Computed values

monoclinic V-Pd-Al compound V₂Pd₈Al (space group No. 12)
functional: r²SCAN
average atomic basin volume of vanadium from Bader analysis: 10.2 Å³
average atomic basin volume of palladium from Bader analysis: 16.6 Å³
average atomic basin volume of aluminum from Bader analysis: 7.3 Å³

monoclinic Nb-W-Mo compound Nb₆W₂Mo (space group No. 12)
functional: r²SCAN
formation energy per atom: -0.03 eV/atom

orthorhombic Cs₂C₃HO₃N₃·2H₂O (space group No. 44)
functional: r²SCAN
effective hole mass along the crystallographic c axis: 4.9 m_e
hole mass along the a-axis: 18 m_e

orthorhombic hafnium tantalum silicide HfTa₂Si (space group No. 63)
functional: r²SCAN
ε′(633 nm): 3.1
imaginary relative permittivity (2nk) at 633 nm: 23

rhombohedral Y-Sc-Pd-In compound YSc₂Pd₄In (space group No. 166)
functional: r²SCAN
reflectance (λ = 450 nm): 30 %
reflectance (λ = 550 nm): 41 %
reflectance (λ = 633 nm): 51 %
reflectance (λ = 650 nm): 54 %

monoclinic Rh-Pd-Pt compound RhPd₂Pt₈ (space group No. 12)
functional: r²SCAN
Fermi-level density of states: 1.38 per eV per atom

triclinic Ra₂CuMn(P₂O₇)₂ (space group No. 1)
functional: r2SCAN+U
formation energy relative to the convex hull: 5 meV per atom
D_calc: 5.04 g cm⁻³
formation energy per atom including spin-orbit coupling: -2.639 eV/atom

monoclinic BaGeS₃ (space group No. 14)
functional: r2SCAN+rVV10
splitting of the top two valence bands: 0.09 eV

trigonal Hg₃SiS₂F₆ (space group No. 164)
functional: HSE
calculated minimum direct band gap: 4.80 eV
calculated band gap including spin-orbit coupling: 4.42 eV
calculated E_g^dir (with SOC): 4.80 eV

tetragonal Ba-Mg-Zn-Sn compound Ba₂MgZn₄Sn₃ (space group No. 115)
functional: r²SCAN
calculated band gap including spin-orbit coupling: 0.00 eV

monoclinic Ba-Mg-Ag compound BaMg₉Ag₃ (space group No. 12)
functional: r²SCAN
elastic stiffness constant C46: 2.0 GPa

orthorhombic K-Au-Sn compound KAu₃Sn₃ (space group No. 59)
functional: r²SCAN
partial DOS of Au 5d states at E_F per eV and Au atom: 0.095
partial DOS of Sn 5s states at E_F per eV and Sn atom: 0.085
partial DOS of Sn 5p states at E_F per eV and Sn atom: 0.49

Y2Pd3AuSi4 (space group P-4m2)
functional: r²SCAN
absorption cross section per unit volume of a small sphere in water from 400 to 700 nm: 20 μm²/μm³
absorption cross section per unit volume of a small sphere in water from 700 to 1350 nm: 7.3 μm²/μm³

orthorhombic W-Mo compound WMo₁₅ (space group No. 65)
functional: r²SCAN
remark: metallic, and in good metals electrons carry most of the heat
ratio of bulk modulus to shear modulus: 2.11
compressional wave velocity: 6.47 km s⁻¹
shear-wave speed c_s: 3.49 km s⁻¹
Debye velocity: 3.89 km s⁻¹
Θ_D: 463 K
minimum phonon thermal conductivity: 1.2 W m-1 K-1

orthorhombic Zr₅Si₂As₂ (space group No. 64)
functional: r²SCAN
4p orbital population per As atom (occupied states): 3.7
mean energy of the filled arsenic 4p states measured from the Fermi level: -3.75 eV

cubic palladium indium sulfide PdIn₅S₈ (space group No. 216)
functional: r²SCAN
saturation magnetisation μ_0M_s: 0.037 T
degree of spin polarisation at the Fermi energy: -99 %

C8H6N4OS (space group P-1)
functional: r2SCAN+rVV10
electron DOS effective mass: 3.9 m_e
N_c at 300 K: 1.9e+20 cm^-3
energy separation to the next conduction band: 0.18 eV
m_h*: 7.2 m_e
hole DOS effective mass: 8.4 m_e
effective density of states in the valence band at 300 K: 6.1e+20 cm^-3

monoclinic VSb(PO₄)₂ (space group No. 11)
functional: r2SCAN+U
3d orbital population per V atom (occupied states): 3.1
barycentre of the filled part of the V 3d band referenced to the valence band edge E_v: -2.14 eV
5s orbital population per Sb atom (occupied states): 1.7
barycentre of the filled part of the Sb 5s band referenced to the valence band edge E_v: -6.68 eV
5p orbital population per Sb atom (occupied states): 1.3
barycentre of the filled part of the Sb 5p band referenced to the valence band edge E_v: -5.50 eV

tetragonal lithium thallium manganese bromide LiTlMnBr₄ (space group No. 82)
functional: HSE
calculated band gap: 4.30 eV

rhombohedral lanthanum rhodium iridium nitride La₆Rh₂IrN (space group No. 146)
functional: r²SCAN
V/N: 27.8 Å^3/atom

V5W4Mn (space group P4/mmm)
functional: r²SCAN
bare intraband plasma frequency ħω_p: 5.73 eV
minimum Drude plasma frequency over polarization directions: 4.27 eV
energy of the lowest plasmon mode: 16.21 eV
percentage of solar radiation absorbed by an opaque slab: 36 %
luminous transmittance T_lum for a 10 nm thin film: 18 %
hyperbolic bandwidth: 0.00 eV

triclinic Nb-V-Mn compound Nb₃VMn₈ (space group No. 1)
functional: r²SCAN
bulk elastic modulus: 102 GPa

FeCoP6 (space group C2/m)
functional: r²SCAN
principal EFG component V_zz at the Fe site: 7.00 ×10²¹ V/m²
quadrupole asymmetry parameter for iron: 0.31
principal EFG component V_zz at the Co site: -1.06 ×10²¹ V/m²
quadrupole asymmetry parameter for cobalt: 0.43
magnitude of the Co quadrupole coupling constant: 10.8 MHz
highest nuclear quadrupole resonance frequency of cobalt: 2.26 MHz

tetragonal V-Co-Au compound V₂Co₂Au (space group No. 127)
functional: r²SCAN
calculated band gap including spin-orbit coupling: 0.00 eV

orthorhombic bismuth iridium sulfide BiIrS (space group No. 29)
functional: HSE
calculated minimum direct band gap: 1.69 eV
calculated band gap including spin-orbit coupling: 1.20 eV
calculated E_g^dir (with SOC): 1.58 eV

monoclinic actinium nickel manganese oxide Ac₂NiMnO₆ (space group No. 12)
functional: r2SCAN+U
effective density of states in the valence band at 300 K: 1.7e+20 cm^-3
splitting between the top valence band and the next same-spin band: 0.00 eV
splitting between the highest spin-up and highest spin-down valence states: 0.60 eV

Fr2PdPo2 (space group Immm)
functional: r2SCAN+rVV10
mean Bader effective charge Q_B of Fr: 0.72 e
mean Bader effective charge Q_B of Pd: -0.31 e
mean Bader effective charge Q_B of Po: -0.57 e

orthorhombic barium calcium telluride Ba₂CaTe₃ (space group No. 70)
functional: r2SCAN+rVV10
formation energy relative to the convex hull: 32 meV per atom
energy of cohesion: 4.38 eV/atom
D_calc: 4.91 g cm⁻³
formation energy per atom including spin-orbit coupling: -2.013 eV/atom

Na2NiRh2Se6 (space group C2/m)
functional: r²SCAN
r²SCAN bandgap excluding SOC: 0.49 eV

orthorhombic Fe-Ni compound Fe₅Ni₃ (space group No. 69)
functional: r²SCAN
shortest Fe–Fe distance: 2.49 Å
minimum iron–nickel bond distance d_min: 2.49 Å
shortest Ni–Ni distance: 2.49 Å

Na3US4 (space group P2/c)
functional: r²SCAN
minimum uranium–sulfur bond distance d_min: 2.55 Å
minimum sodium–sulfur bond distance d_min: 2.79 Å

NbVPt2 (space group P4/mmm)
functional: r²SCAN
4d orbital population per Nb atom (occupied states): 4.3
mean energy of the filled niobium 4d states measured from the Fermi level: -2.81 eV
3d orbital population per V atom (occupied states): 3.9
mean energy of the filled vanadium 3d states measured from the Fermi level: -1.69 eV
5d orbital population per Pt atom (occupied states): 8.8
mean energy of the filled platinum 5d states measured from the Fermi level: -4.38 eV